Calculated properties

Cu7InO4 in C2/m, No. 12; GGA-PBEsol; Hill shear modulus 7.10 GPa; Hill Young's modulus EH 20.76 GPa; νH 0.462; longitudinal wave velocity of the polycrystalline aggregate 4.001 km/s; transverse wave speed cT in a polycrystalline solid 1.068 km/s